- In2AlGaN3Sb (space group Pm): HSE calculated bandgap energy 0.0 eV
- In2AlAs2P (space group Cm, no. 8): r²SCAN P-site bond length averaged over the 4 nearest neighbours 2.512 Å
- LaPt4Ag (space group F-43m, no. 216): GGA-PBEsol (remark: without LO-TO splitting) highest-frequency Γ mode without LO–TO splitting 237 cm^-1
- B2AsN (space group P-4m2, no. 115), under biaxial strain of +1.5% in the (001) plane: HSE lattice parameter a 3.016 Å, cell length c 4.237 Å, mass per unit volume 4.763 g/cm3, average nearest-neighbour interatomic distance 1.788 Å, minimum first-shell distance around B 1.724 Å, longest B bond length in the first coordination shell 1.724 Å
- PbGe5Si2 (space group Pmm2, no. 25): r2SCAN-L N(E) within ~0.2 eV of E_F 0.019 states/eV per atom
- Ag2SiSe3 (space group P2_1/c, no. 14), ε = -3.6% along [010], all other strain components zero: HSE calculated direct gap E_g,dir 1.943 eV, strain-induced change in total energy 5.772 meV per atom, uniaxial tensile stress (negative in compression) -2.193 GPa
- silver aluminum telluride (space group P-4m2, no. 115): PET-OMat-S (machine-learned potential) polycrystalline shear modulus in the Voigt-Reuss-Hill approximation 15.77 GPa, VRH Young's modulus 42.11 GPa, second-order elastic constant C11 69.21 GPa, second-order elastic constant C12 22.55 GPa, second-order elastic constant C13 35.44 GPa, second-order elastic constant C33 58.93 GPa
- CaGeIn4Se8 (space group R3m, no. 160): TM N(E) within ~0.4 eV of E_F 0.138 states/eV per atom
- Zr4VCr3Ge4 (space group C2/m, no. 12): SevenNet-0 (machine-learned potential) polycrystalline shear modulus in the Voigt-Reuss-Hill approximation 43.96 GPa, VRH Young's modulus 120.5 GPa, frequency of the highest optical mode at Γ in the computed cell 306.7 cm^-1, Poisson's ratio (Hill) 0.370, longitudinal wave speed c_L in a polycrystal 5.440 km s⁻¹, transverse wave speed c_T in a polycrystalline solid 2.467 km s⁻¹
- Al2BP3 (space group Imm2, no. 44), under biaxial strain of +2.25% in the (001) plane: HSE calculated direct gap E_g,dir 1.969 eV
- Cd2Zn3S4Se (space group I-4m2), on the lattice of Mg2Zn3S4Se: GGA-PBEsol lowest Γ-point phonon frequency excluding acoustic modes (imaginary reported as negative) 28.34 cm^-1, ⟨ε_∞⟩ 6.560, long-wavelength refractive index n_∞ averaged over polarisation directions 2.561
- GeTe2 (space group Fdd2), +3% biaxial strain in the (001) plane, other dimensions held: r²SCAN (remark: without LO-TO splitting) highest-frequency Γ mode without LO–TO splitting 252 cm^-1
- yttrium oxyfluoride (space group P2_1/c, no. 14): r²SCAN (remark: without LO-TO splitting) highest-frequency Γ mode without LO–TO splitting 611 cm^-1
- In5Al2Sb3As4 (space group R3m, no. 160): OFR2 calculated bandgap energy 0.0 eV
- Ba2Mg (space group I4/mmm, no. 139): GGA-PBEsol ρλ perpendicular to the c-axis 16.79 10⁻¹⁶ Ω m², ρλ figure of merit for c-axis transport 28.72 10⁻¹⁶ Ω m², Poisson's ratio (Hill) 0.218, longitudinal wave speed c_L in a polycrystal 2.595 km s⁻¹, transverse wave speed c_T in a polycrystalline solid 1.558 km s⁻¹, elastic-constant Debye temperature T_D 142.8 K
- MgAg2SnS4 (space group I-42m, no. 121): GGA-PBEsol V/N 23 A^3/atom